Crystal, Case, Method, Remark, Result
reconstructed F-terminated a-Al2O3 surface, "one impact of a neutral 15 eV Ar atom, incident along the normal, aimed at a point 0.1 Å from the middle of the widest gap between the top atoms, on a line that passes 0.39 Å from Al 1.4 Å below the top and 1.55 Å from O 0.9 Å below the top, slab at 0 K, depths below the host's highest atom, negative above it", r²SCAN molecular dynamics, "one trajectory, not a mean; a learned potential made the glass", projectile depth at 1.3 fs -2.51 angstrom; projectile depth at 8.9 fs -1.86 angstrom; projectile depth at 16.6 fs -1.21 angstrom; projectile depth at 24.5 fs -0.57 angstrom; projectile depth at 32.4 fs -0.10 angstrom; projectile depth at 44.8 fs -0.03 angstrom
"hydroxylated monoclinic HfO2(-111), with 2.3 terminal OH and 2.3 bridging OH per nm², after adding 3.1 HF per nm²", "one impact of a neutral 25 eV Ar atom, incident along the normal, on a line that passes 0.31 Å from Hf 2.1 Å below the top and 1.68 Å from O 1.6 Å below the top, slab at 0 K, depths below the host's highest atom, negative above it", r²SCAN molecular dynamics, "one trajectory, not a mean", projectile depth at 1.2 fs -2.31 angstrom; projectile depth at 7.1 fs -1.66 angstrom; projectile depth at 13 fs -1.01 angstrom; projectile depth at 18.9 fs -0.36 angstrom; projectile depth at 26.1 fs 0.35 angstrom; projectile depth at 30.1 fs 0.57 angstrom
clean Si(100) surface with the p(2×2) buckled-dimer reconstruction, "one impact of a neutral 25 eV Ar atom, incident at 75° from the normal, on a line that passes 0.90 Å from Si at the top and 1.96 Å from Si 0.7 Å below the top, slab at 0 K, depths below the host's highest atom, negative above it", r²SCAN molecular dynamics, "one trajectory, not a mean", projectile depth at 1.2 fs -3.21 angstrom; projectile depth at 7.1 fs -3.04 angstrom; projectile depth at 13 fs -2.87 angstrom; projectile depth at 19 fs -2.71 angstrom; projectile depth at 25 fs -2.56 angstrom; projectile depth at 31 fs -2.42 angstrom
"Cl-exchanged α-quartz SiO2(0001) (9.7 geminal silanols per nm², 9.7 OH→Cl exchanges per nm²)", "one impact of a neutral 50 eV Ar atom, incident along the normal, on a line that passes 1.93 Å from Cl 0.7 Å above the top and 0.54 Å from O 1.4 Å below the top, slab at 0 K, at the moment of the greatest force on the projectile", r²SCAN molecular dynamics, "the slab is thin for this impact; one trajectory, not a mean", height of the topmost host atom minus that of the projectile 0.41 angstrom
bare (110) face of W, "one impact of a neutral 5 eV Cl atom, incident along the normal, on a line that passes 0.87 Å from W at the top and 0.84 Å from W 2.1 Å below the top, slab at 0 K, depths below the host's highest atom, negative above it", r²SCAN molecular dynamics, "one trajectory, not a mean", projectile depth at 57.5 fs -1.78 angstrom; projectile depth at 68.4 fs -2.10 angstrom; projectile depth at 193.3 fs -2.20 angstrom; projectile depth at 318.4 fs -3.09 angstrom; projectile depth at 466.5 fs -3.61 angstrom; projectile depth at 699.8 fs -3.52 angstrom
bare TiN(100), "one impact of a neutral 5 eV F atom, incident along the normal, on a line that passes 1.08 Å from N at the top and 1.12 Å from Ti 0.2 Å below the top, slab at 0 K, depths below the host's highest atom, negative above it", r²SCAN molecular dynamics, "one trajectory, not a mean", projectile depth at 1 fs -2.71 angstrom; projectile depth at 7.9 fs -2.08 angstrom; projectile depth at 14.7 fs -1.45 angstrom; projectile depth at 23.2 fs -0.88 angstrom; projectile depth at 26.2 fs -0.85 angstrom; projectile depth at 39 fs -1.15 angstrom